Computed values

## trigonal LaSc2N3 (No. 164)
DFT-HSE06 results
magnetic moment: 0.00 μB/atom

## monoclinic CaZnSiO4·H2O (No. 9)
DFT-HSE06 results
computed minimum vertical gap between the valence and conduction bands: 5.61 eV

## tetragonal AgAlTe2 (No. 122)
DFT-r2SCAN results
theoretical density: 5.27 g/cm³
decomposition energy (negative if stable): -46 meV atom⁻¹
E_coh: 3.19 eV per atom

## trigonal ordered Cd0.2Zn0.8Te (No. 156)
DFT-HSE06 results
computed VBM–CBM gap: 1.86 eV

## Na2MnSe2 (Ibam)
DFT-r2SCAN results
volume per atom: 24.0 Å³ per atom

## monoclinic K3CdB5O10 (No. 14)
DFT-r2SCAN results
bulk modulus B0: 27 GPa

## α-Ti(20-21) surface
DFT-r2SCAN results
electron work function: 3.89 eV
measured: Ti (hcp, P63/mmc): work function = 4.33 eV

## monoclinic GeSiSe3 (No. 14)
rev-vdW-DF2 results
magnetic moment: 0.00 μB/atom

## orthorhombic Al2SnO5 (No. 63), interstitial magnesium (Mg_i)
r2SCAN, against HSE06's band edges results
trap depth of the deepest defect level, relative to the nearest band edge: 0.74 eV

## tetragonal Ag2BeSiTe4 (No. 82)
r2SCAN+rVV10 results
theoretical density: 5.74 g/cm³
decomposition energy (negative if stable): 4 meV atom⁻¹
E_coh: 3.31 eV per atom

## triclinic YIn24Al7N32(001) surface (No. 1)
DFT-r2SCAN results
specific surface energy: 1.53 J/m2

## tetragonal Ti8GaC4 (No. 87), interstitial fluorine (F_i)
DFT-r2SCAN results
Eb of one added F atom: 3.54 eV
partial atomic volume of a single added F atom: 6.7 Å3
M_tot(host cell + one F atom) − M_tot(host cell): 0.00 Bohr magnetons